First-principles data

Formula & Space group & Case & Method & Remark & Result \\
\hline
bulk solid Hf(C₅H₅)₂Cl₂ & - & hypothetical molecular crystal isostructural with its zirconium counterpart, space group P1̄, 4 formula units per primitive cell & PBE0-D4//rev-vdW-DF2 & the same calculation in rev-vdW-DF2 missed its lab check on differences between like compounds; melting and decomposition are ignored; this method overstates metal-organics' vapor pressures, on average over tenfold & decimal logarithm of the saturated vapour pressure in Pa at 25 °C -1.0; decimal logarithm of the saturated vapour pressure in Pa at 100 °C 2.3; decimal logarithm of the saturated vapour pressure in Pa at 150 °C 3.9; decimal logarithm of the saturated vapour pressure in Pa at 200 °C 5.1; solid–vapour equilibrium temperature at 1 Torr 367 K \\
trigonal lithium metaniobate & - & Ni_Li, Δμi = 0 for all elements, relative to the elemental phases & HSE06 hybrid DFT & a hybrid suits this metal reservoir poorly; not checked against measurements & formation energy at the VBM for charge state -1 7.63 eV \\
interstitial O at the Σ27 35.4° asymmetric GB (1 4̄ 1)/(1̄1 4̄ 5) in fcc Cu & - & site ranked 3 of 91 by stability with a machine-learned interatomic potential (1 = most stable), 1.23 solute atoms/nm² & r2SCAN + Landauer transport & this method missed its lab check on pure metals' clean boundaries & ΔRA relative to the clean boundary 0.154 fΩ m²; RA product 0.321 fΩ m²; R̄ 26.6 %; Landauer conductance per unit cross-sectional area 0.8297 ×10¹⁵ S/m² \\
gaseous ZrCl3(Me-amd) & - & name: trichloro(N,N'-dimethylacetamidinato)zirconium & binary-encounter-Bethe (BEB) theory on Hartree-Fock orbitals with an ωB97M-V threshold & not checked against measurements; Hartree-Fock's electronic state may differ from DFT's & total electron ionization cross section at 70 eV 25.8 Å²; total electron ionization cross section at 100 eV 25.3 Å²; total electron ionization cross section at 200 eV 20.1 Å²; total electron ionization cross section at 500 eV 11.8 Å²; total electron ionization cross section at 1000 eV 7.16 Å² \\
(111)-oriented bixbyite In₂O₃ with a clean surface & - & ligand transfer O* + CCl4 → O-CCl3* + Cl*, which hands Cl to a top In atom (originally bonded to 5 O), simulation cell with a 1.78 nm² cross-section parallel to the surface & r2SCAN+rVV10 & - & Bader charge of the reacting In at the TS 1.90 e; Bader charge of the reacting O at the TS -1.26 e; Bader charge of the reacting C at the TS 0.49 e; Bader charge of the reacting Cl at the TS -0.58 e \\
hafnium(IV) silicate (HfSiO₄) & #141 & V_O–V_O pair, charge -1, spin 1/2, about C1 symmetry, nucleus: Hf with 7 O at 2.11 to 2.28 Å, 3.49 Å from the atom with the most spin & HSE06 hybrid DFT & hardly checked against measurements for such a metal; this charge is never the stable one; the orbital term is left out, and may be large; the isotropic part lacks core polarization & isotropic hyperfine coupling constant of ¹⁷⁷Hf 43.9 MHz; ¹⁷⁷Hf dipolar HFC A_dip (A∥ = A_iso + 2A_dip) 4.96 MHz \\
α-AlF3(01-12) at its fivefold site & - & ligand transfer F* + GeCl4 → Cl* + GeFCl3, which hands Cl to a top Al atom (originally bonded to 5 F), 1.92 nm² cell & transition-state theory on RPBE//r2SCAN+rVV10 & r2SCAN+rVV10 missed its lab check on barriers; a lower path may exist; the products lie above the transition state & log10 of the reaction rate per free site (s⁻¹) from the gas at 1 Torr and 150 °C -11.6; log10 of the reaction rate per free site (s⁻¹) from the gas at 1 Torr and 250 °C -9.3; log10 of the reaction rate per free site (s⁻¹) from the gas at 1 Torr and 350 °C -7.8 \\
adsorbed CH₂CN on Mo(110) & - & - & r2SCAN+rVV10//rev-vdW-DF2 & the same calculation in rev-vdW-DF2 missed its lab check & formation energy (gas-phase references: CH₄, NH₃, H₂) 1.34 eV \\